Calculated properties

Hg8MnP14S in Cm by r2SCAN+rVV10 -> largest atomic moment 3.97 μB, magnetisation 0.00 T, size of the spin polarisation at Fermi level 0.00 %, lead of parallel spins over the best other order -12 meV per magnetic atom
(111) B8LiMo3 surface in C2/m by DFT-r2SCAN -> surface energy 1.94 J/m²
KSr2YTe4 in Cmmm by DFT-HSE06 -> calculated least direct gap 2.19 eV, calculated band gap with spin-orbit coupling 1.92 eV
BaRhAl4 in Pmma by DFT-r2SCAN -> bulk modulus 59 GPa
Ba3Cu3O12Sc4 in I4/mcm by r2SCAN+U -> density 5.44 g/cm³, energy above competing phases -25 meV/atom
C2SbTi3 in P6_3/mmc by DFT-r2SCAN -> density 6.04 g/cm³, energy above competing phases -9 meV/atom, cohesive energy 6.16 eV/atom, states at Fermi level 0.40 per eV per atom
MgRh2Ge2 in P-3m1 by DFT-HSE06 -> calculated band gap 0.00 eV
CaGe3 in Cmcm by DFT-r2SCAN -> magnetic moment 0.00 μB per atom
C12Ga2Li5 in P-3m1 by r2SCAN+rVV10 -> volume 10.2 Å³ per atom
(011) Fe2NiSi5Tb2 surface in Ibam by DFT-r2SCAN -> work function 4.08 eV
AgAlSSe in Pna2_1, Mg incorporated on the Al sublattice by the study of a defect (r2SCAN+rVV10, against HSE06's band edges) -> defect's formation energy in mid-gap, under the growth that favours it 0.42 eV
(100) CrGe3Mo4 surface in I4/mcm by DFT-r2SCAN -> surface energy 1.89 J/m²
(0001) Ge13Li3Mg22Zr surface in R3 by DFT-r2SCAN (remark: on the Mg12Zr side of (0001), with the saddle 0.64 eV below the gas) -> barrier to splitting gaseous NH3 in r2SCAN 0.00 eV
KNb2O5 in Pnma by DFT-r2SCAN -> volume 14.9 Å³ per atom
(10-11) BN surface in R3m by DFT-r2SCAN (remark: may be polar) -> surface energy 2.88 J/m²
BaN2Pa in P6_3/mmc by r2SCAN+rVV10 -> formation energy -1.55 eV per atom